Simulation summary

LiPSe$_{2}$ in Cc / PBE / average distance d$_{avg}$ from P to the 3 nearest atoms 2.327 angstrom
AsP$_{3}$ in Cm / PBE+D3(BJ) / average distance d$_{avg}$ from P to the 3 nearest atoms 2.286 angstrom / average distance d$_{avg}$ from As to the 3 nearest atoms 2.369 angstrom